With r²SCAN, we obtain for orthorhombic Hf$_{3}$Rh$_{2}$CuGaAl$_{2}$ in Amm2 a real part ε$_{1}$ of the complex permittivity for 633 nm light of 1.5 and a dielectric loss factor ε″ at 633 nm wavelength of 24.
Calculations on triclinic In$_{3}$TaO$_{7}$ in P$\bar{1}$ with r²SCAN yield a hole mass along an axis tilted 12° from [11$\bar{1}$] of 1.5 m_0, a hole mass along an axis tilted 3° from [1$\bar{1}$0] of 2.5 m_0 and a hole mass along an axis tilted 14° from [011] of 11 m_0.
Calculations on Y2CuScTe5 in Cmc21 with r2SCAN+rVV10 yield an energy offset between the first and second valence bands of 0.31 eV.
With r²SCAN, we obtain for rhombohedral BaMg$_{4}$In$_{2}$ in R$\bar{3}$m a mean Bader charge on barium atoms of 1.22 e, a mean Bader charge on magnesium atoms of 1.22 e and a mean Bader charge on indium atoms of -3.05 e.
Calculations on tetragonal Y$_{2}$Ni$_{4}$RuGe$_{3}$ in P$\bar{4}$m2 with r²SCAN yield an incompressibility of 142 GPa.
With r2SCAN+rVV10, we obtain for monoclinic C$_{3}$H$_{12}$GaP in P2$_{1}$/m a convex hull distance ΔE$_{hull}$ of 144 meV atom⁻¹, an energy of cohesion of 3.54 eV atom⁻¹ and a density of 1.49 g cm⁻³.
Calculations on monoclinic GdMgB$_{5}$O$_{10}$ in P2$_{1}$/c with r²SCAN yield a 5d orbital population per Gd atom (occupied states) of 1.1, a Gd 5d-band center vs. VBM (occupied states) of -2.83 eV, a 4f orbital population per Gd atom (occupied states) of 7.1, a Gd 4f-band center vs. VBM (occupied states) of -2.38 eV, a 2p orbital population per B atom (occupied states) of 1.1 and a B 2p-band center vs. VBM (occupied states) of -5.12 eV.
With r²SCAN, we obtain for orthorhombic LaScNi$_{2}$ in Amm2 an elastic stiffness C11 of 107 GPa, an elastic stiffness C12 of 61.0 GPa, an elastic stiffness C13 of 67.7 GPa, an elastic stiffness C22 of 91.2 GPa, an elastic stiffness C23 of 50.4 GPa and an elastic stiffness C33 of 99.1 GPa.
With r2SCAN+rVV10, we obtain for triclinic C$_{45}$H$_{27}$EuO$_{6}$ in P1 a magnetic moment per atom of 0.08 μB per atom.
Calculations on tetragonal Ba$_{2}$AuZn$_{4}$Ga$_{3}$ in P$\bar{4}$m2 with r²SCAN yield an imaginary part of the dielectric constant due to interband transitions at 0.5 eV of 75, an imaginary part of the dielectric constant due to interband transitions at 0.75 eV of 44, an imaginary part of the dielectric constant due to interband transitions at 1 eV of 35, an imaginary part of the dielectric constant due to interband transitions at 1.25 eV of 27, an imaginary part of the dielectric constant due to interband transitions at 1.5 eV of 21 and an imaginary part of the dielectric constant due to interband transitions at 2 eV of 20.
With r²SCAN, we obtain for cubic Ba$_{3}$Ir$_{4}$Sn$_{4}$ in I$\bar{4}$3m a Fermi-level density of states of 0.64 per eV per atom.
With r2SCAN+rVV10, we obtain for monoclinic SrAgBiTe$_{3}$ in P2$_{1}$/m a main component V$_{zz}$ of the EFG tensor at Ag of 3.43 ×10²¹ V/m², a quadrupole asymmetry parameter for silver of 0.10, a main component V$_{zz}$ of the EFG tensor at Sr of 2.23 ×10²¹ V/m², a quadrupole asymmetry parameter for strontium of 0.16, a size of the Sr NMR quadrupolar coupling C$_{Q}$ of 16.4 MHz and a highest NQR transition frequency for Sr of 2.73 MHz.